formula & symmetry & method & volume [Å³ per atom] \\
\hline
Ti$_2$TaRe & I4/mmm & DFT-r2SCAN & 16.1 \\